DFT results

LiBaBi (space group P-62m)
functional: PBE+D3
effective mass of electrons: 0.17 m₀

NaAgCl2 (space group P3m1)
functional: r2SCAN
effective mass of electrons: 0.43 m₀

orthorhombic Sn4Ge2HfSiO16 (space group Fmmm, No. 69), +3.6% shear, axes [001] and [010]
functional: r2SCAN
effective mass of electrons: 0.27 m₀

rhombohedral Tl3AsS3 (space group R3m, No. 160), (11-20)-plane biaxial strain: -1%
functional: PBEsol
effective mass of electrons: 0.30 m₀

WMoS4 (space group P-6m2), +3% biaxial strain in the (0001) plane, other dimensions held
functional: GFN1-xTB (tight binding)
remark: doubtful: it relaxed to a cell whose proportions differ from the given one's by over 8%
effective mass of electrons: 0.78 m₀

monoclinic Si2GeN4 (space group P21/m, No. 11)
functional: r2SCAN
effective mass of electrons: 0.41 m₀

orthorhombic SnGeSi2O8 (space group Imm2, No. 44)
functional: r2SCAN
effective mass of electrons: 0.33 m₀

Ba2ZrTiO6 (space group P4/mmm), -1.5% biaxial strain in the (110) plane
functional: PBE
effective mass of electrons: 0.64 m₀

monoclinic AlAuO3 (space group C2/c, No. 15)
functional: PBE
effective mass of electrons: 1.14 m₀

BiSb5Se9, isolated sheet, +1.6% in-plane uniaxial strain perpendicular to the shortest lattice vector
functional: LAK
effective mass of electrons: 0.15 m₀

rock-salt PbSe (space group Fm-3m), -1% biaxial strain in the (111) plane
functional: PBE
remark: doubtful: the gap is so narrow that the bands may be inverted
effective mass of electrons: 0.13 m₀
expt.: unstrained PbSe (Fm-3m): electron mass = 0.07 m_e (300 K)

orthorhombic Zr2Pb4Sb2O13 (space group Imm2, No. 44)
functional: r2SCAN
effective mass of electrons: 0.37 m₀

hexagonal CdCsBr3 (space group P63/mmc, No. 194)
functional: PBE+D3(BJ)
effective mass of electrons: 0.33 m₀

tetragonal TiHfSr2O6 (space group P4/mmm, No. 123)
functional: RPBE
remark: doubtful
effective mass of electrons: 0.67 m₀

Pb3Zn3SSe5 (space group P3m1)
functional: PBE
remark: doubtful: the gap is so narrow that the bands may be inverted
effective mass of electrons: 0.99 m₀

PHF2 (space group P212121)
functional: vdW-DF-cx
remark: doubtful
effective mass of electrons: 0.74 m₀